Computed values

Formula; Case; Method; Remark; log10 of the uptake selectivity for Mo(110) over SiO2 (ratio of rates) at 150 °C; log10 of the uptake selectivity for Mo(110) over SiO2 (ratio of rates) at 250 °C; log10 of the uptake selectivity for Mo(110) over SiO2 (ratio of rates) at 350 °C
pristine Mo(110) compared to a-SiO2 with a surface OH density of 4.1 per nm²; "initial uptake of Mo(CO)6 after the inhibitor pyrrole (100 Pa; a full layer wherever it stays), 10 Pa precursor partial pressure"; transition-state theory on r2SCAN+rVV10 (no better than guessing on published processes); "this method missed its lab check on sticking probabilities; first steps on ideal surfaces, not a film's selectivity; one patch of a glass that a learned potential made; the slab has a lower form; this approach missed its lab check on selectivity; uptake on Mo(110) may be too low; uptake on SiO2 is rough"; -2.0; -2.2; -2.4